DFT results

Crystal  Space group  System  Method  Remark  Result
Sn5Se6  R-3m  -  r2SCAN+rVV10  -  density of states within about 0.4 eV of the Fermi level 0.391 states/eV per atom
ZrSn3S7Te  P3m1  -  rev-vdW-DF2  -  density of states within about 0.4 eV of the Fermi level 0.225 states/eV per atom
Sc7Ge2Te2  Imm2  uniaxial strain ε = -0.75% along [001]  r²SCAN  -  density of states within about 0.4 eV of the Fermi level 0.891 states/eV per atom; energy relative to the unstrained cell 0.488 meV/atom; uniaxial stress, positive in tension -0.688 GPa
HfTi2Cu4Si4  Imm2  +0.5% biaxial strain in the (010) plane  r²SCAN  -  density of states within about 0.4 eV of the Fermi level 0.484 states/eV per atom; energy relative to the unstrained cell 0.472 meV/atom; mean in-plane stress, positive in tension 1.426 GPa
PuFe2Si2  I4/mmm  -  r2SCAN+SOC  not the ground state  density of states within about 0.4 eV of the Fermi level 1.169 states/eV per atom; largest spin moment on one atom 4.533 μB; largest orbital moment on one atom, in size 1.658 μB
Y3Pt4As4  Immm  -  MN12-L  -  density of states within about 0.4 eV of the Fermi level 0.336 states/eV per atom
WRu6Ti5  Cmmm  -  r2SCAN-L  -  density of states within about 0.4 eV of the Fermi level 0.767 states/eV per atom
In2C3P6  Cmmm  -  DFT-LDA  -  density of states within about 0.4 eV of the Fermi level 0.323 states/eV per atom
FeCo10Ni  Pmm2  -  r²SCAN  -  density of states within about 0.4 eV of the Fermi level 0.794 states/eV per atom; spin polarisation near the Fermi level -66.25 %; largest spin moment on one atom 2.744 μB
NbPt4SSe9  P3m1  -  TASK  -  density of states within about 0.4 eV of the Fermi level 0.195 states/eV per atom
Ag12Al5In  P-62m  -  HISS  -  density of states within about 0.4 eV of the Fermi level 0.230 states/eV per atom
HfTaNbWSi2  Amm2  -  GGA-PBEsol  -  density of states within about 0.4 eV of the Fermi level 0.634 states/eV per atom; energy relative to the Cm order 0.292 meV/atom